Simulation summary

wurtzite CoO(0001) (5.7 bridging OH/nm²) as oxidised cobalt, relative to amorphous SiO2 (4.1 OH/nm²), initial uptake of Mo(C6H6)2 with no inhibitor, precursor pressure at the surface 10 Pa / transition-state theory on HSE06-D3(BJ)//r²SCAN+rVV10 (no better than guessing on published processes) (remark: r2SCAN+rVV10 missed its lab check on sticking probabilities; first steps on ideal surfaces, not a film's selectivity; one patch of a glass that a learned potential made; the limits are for a further step that takes 1 s or no time; the slab has a lower form; this approach missed its lab check on selectivity; uptake on SiO2 may be too low; uptake on oxidised Co may be too low) / lower limit of log10 of the uptake rate on oxidised Co over that on SiO2 (150 °C) -2.2 / lower limit of log10 of the uptake rate on oxidised Co over that on SiO2 (250 °C) -1.7 / lower limit of log10 of the uptake rate on oxidised Co over that on SiO2 (350 °C) -1.3 / upper limit of log10 of the uptake rate on oxidised Co over that on SiO2 (150 °C) 0.3 / upper limit of log10 of the uptake rate on oxidised Co over that on SiO2 (250 °C) 3.0 / upper limit of log10 of the uptake rate on oxidised Co over that on SiO2 (350 °C) 4.8